Simulation summary

We ran r2SCAN meta-GGA on the 99Ru Mössbauer spectrum of AgRu(SO4)2 in C2/m and found that its isomer shift (IS) at the Ru site relative to Ru metal is -0.73 mm/s, its Ru quadrupole interaction eQV_zz is -1.20 mm/s, its zz component of the Ru electric-field-gradient tensor in its principal axis system is -15.5 ×10²¹ V/m² and its ηQ(Ru) is 0.89.
We ran r2SCAN meta-GGA on the 99Ru Mössbauer spectrum of sodium calcium ruthenium oxide (Na3Ca2RuO6) in C2/m and found that its isomer shift (IS) at the Ru site relative to Ru metal is -0.01 mm/s, its Ru quadrupole interaction eQV_zz is -0.14 mm/s, its zz component of the Ru electric-field-gradient tensor in its principal axis system is -1.84 ×10²¹ V/m² and its ηQ(Ru) is 0.24.
When the 99Ru Mössbauer spectrum of Y3RuAl3Ge2 in P-62m is calculated with r2SCAN meta-GGA, the isomer shift (IS) at the Ru site relative to Ru metal is -0.22 mm/s, the Ru quadrupole interaction eQV_zz is 0.07 mm/s, the zz component of the Ru electric-field-gradient tensor in its principal axis system is 0.92 ×10²¹ V/m² and the ηQ(Ru) is 0.00.
We ran r2SCAN meta-GGA on the 99Ru Mössbauer spectrum of Cr4RuIr3 intermetallic in I4/mmm and found that its isomer shift (IS) at the Ru site relative to Ru metal is 0.01 mm/s, its Ru quadrupole interaction eQV_zz is 0.14 mm/s, its zz component of the Ru electric-field-gradient tensor in its principal axis system is 1.80 ×10²¹ V/m² and its ηQ(Ru) is 0.00.
When the 99Ru Mössbauer spectrum of Rb3RuH7 in Fmm2 is calculated with r2SCAN meta-GGA, the isomer shift (IS) at the Ru site relative to Ru metal is -0.12 mm/s, the Ru quadrupole interaction eQV_zz is -0.75 mm/s, the zz component of the Ru electric-field-gradient tensor in its principal axis system is -9.63 ×10²¹ V/m² and the ηQ(Ru) is 0.06.
We ran r2SCAN meta-GGA on the 99Ru Mössbauer spectrum of V2WRu intermetallic in P4/mmm and found that its isomer shift (IS) at the Ru site relative to Ru metal is 0.11 mm/s, its Ru quadrupole interaction eQV_zz is 0.51 mm/s, its zz component of the Ru electric-field-gradient tensor in its principal axis system is 6.55 ×10²¹ V/m² and its ηQ(Ru) is 0.00.
We ran r2SCAN meta-GGA on the 99Ru Mössbauer spectrum of ruthenium hafnium antimonide (Ru2HfSb) in P4/mmm and found that its isomer shift (IS) at the Ru site relative to Ru metal is -0.51 mm/s, its Ru quadrupole interaction eQV_zz is -0.23 mm/s, its zz component of the Ru electric-field-gradient tensor in its principal axis system is -2.97 ×10²¹ V/m² and its ηQ(Ru) is 0.66.
We ran r2SCAN meta-GGA on the 99Ru Mössbauer spectrum of scandium ruthenium germanide (Sc3RuGe3) in C2/m and found that its isomer shift (IS) at the Ru site relative to Ru metal is -0.34 mm/s, its Ru quadrupole interaction eQV_zz is -0.26 mm/s, its zz component of the Ru electric-field-gradient tensor in its principal axis system is -3.39 ×10²¹ V/m² and its ηQ(Ru) is 0.80.
When the 99Ru Mössbauer spectrum of Ca2Ni4RuGe3 in P-4m2 is calculated with r2SCAN meta-GGA, the isomer shift (IS) at the Ru site relative to Ru metal is -0.16 mm/s, the Ru quadrupole interaction eQV_zz is -0.16 mm/s, the zz component of the Ru electric-field-gradient tensor in its principal axis system is -2.10 ×10²¹ V/m² and the ηQ(Ru) is 0.00.
When the 99Ru Mössbauer spectrum of NaRuCl6 in R-3m is calculated with r2SCAN+rVV10, the isomer shift (IS) at the Ru site relative to Ru metal is -0.12 mm/s, the Ru quadrupole interaction eQV_zz is 0.07 mm/s, the zz component of the Ru electric-field-gradient tensor in its principal axis system is 0.89 ×10²¹ V/m² and the ηQ(Ru) is 0.00.
When the 99Ru Mössbauer spectrum of NiRuAl2 intermetallic in Fm-3m is calculated with r2SCAN meta-GGA, the isomer shift (IS) at the Ru site relative to Ru metal is -0.34 mm/s and the Ru quadrupole interaction eQV_zz is 0.00 mm/s.
We ran r2SCAN meta-GGA on the 99Ru Mössbauer spectrum of PaRuB4 in Cmmm and found that its isomer shift (IS) at the Ru site relative to Ru metal is -0.22 mm/s, its Ru quadrupole interaction eQV_zz is -0.11 mm/s, its zz component of the Ru electric-field-gradient tensor in its principal axis system is -1.46 ×10²¹ V/m² and its ηQ(Ru) is 0.59.